4H-silicon carbide, substitutional cadmium on the silicon site (Cd_Si), in its lowest form at each charge by HSE06 (remark: not checked against measurements) => lowest of the three principal elastic dipole components, charge -2, Fermi level pinned to the VBM (positive = lattice dilation) 14.1 eV, middle principal elastic dipole moment at charge -2, Fermi level at VBM (sign convention: positive expands the crystal) 14.1 eV, largest elastic dipole eigenvalue at charge -2, Fermi energy at the valence-band maximum (positive if the lattice expands) 22.7 eV
HfO2 (Pca21), interstitial B, in the lowest form on its migration path by HSE06 (remark: a rival form or path lies close; not checked against measurements) => lowest of the three principal elastic dipole components, charge -1, Fermi level pinned to the VBM (positive = lattice dilation) -1.8 eV, middle principal elastic dipole moment at charge -1, Fermi level at VBM (sign convention: positive expands the crystal) 10.6 eV, largest elastic dipole eigenvalue at charge -1, Fermi energy at the valence-band maximum (positive if the lattice expands) 19.6 eV